monoclinic AlNbO4 [C2/m] by LDA → volume 11 Å³/atom
ZnKSH [R-3m, no. 166] by GGA-PBEsol → formation energy -0.7 eV/atom